Calculated properties

We ran DFT (r2SCAN) on AlAuMg (F-43m) and found that its enthalpy of formation is -0.46 eV atom⁻¹. When ZnCaAsF (R-3m) is calculated with r2SCAN+rVV10, the enthalpy of formation is -2.06 eV atom⁻¹. When HoCO2N (Cc) is calculated with DFT (r2SCAN), the enthalpy of formation is -2.03 eV atom⁻¹. We ran DFT (r2SCAN) on Cu6PtLi (P4/mmm) and found that its enthalpy of formation is -0.14 eV atom⁻¹. We ran r2SCAN+rVV10 on LuInO2 (R3m) and found that its enthalpy of formation is -2.56 eV atom⁻¹. We ran optB86b-vdW on Ge2As2Se3S2 (P-3m1) and found that its enthalpy of formation is -0.15 eV atom⁻¹. When Nb2ZrAsTe3 (P21/m) is calculated with r2SCAN+rVV10, the enthalpy of formation is -0.80 eV atom⁻¹. When Rb2Ti3O7 (C2/m) is calculated with DFT (r2SCAN), the enthalpy of formation is -2.97 eV atom⁻¹. We ran DFT-PBE on RuW5Ta2 (Fmmm) and found that its enthalpy of formation is -0.07 eV atom⁻¹. When Be3PdY (I4mm) is calculated with DFT-PBEsol, the enthalpy of formation is -0.26 eV atom⁻¹. When Cu3CaK2Sb3 (P63/mcm) is calculated with DFT (r2SCAN), the enthalpy of formation is -0.41 eV atom⁻¹. When SrPd3Tl2 (P6mm) is calculated with DFT (r2SCAN), the enthalpy of formation is -0.48 eV atom⁻¹. When BeLi2Ge (P63/mmc) is calculated with DFT (r2SCAN), the enthalpy of formation is -0.30 eV atom⁻¹. When NbCsO3 (Amm2) is calculated with r2SCAN+rVV10, the enthalpy of formation is -2.65 eV atom⁻¹. When YHf3S6 (C2/m) is calculated with DFT (r2SCAN), the enthalpy of formation is -1.92 eV atom⁻¹. We ran r2SCAN+rVV10 on SbTeBr (Pnma) and found that its enthalpy of formation is -0.38 eV atom⁻¹.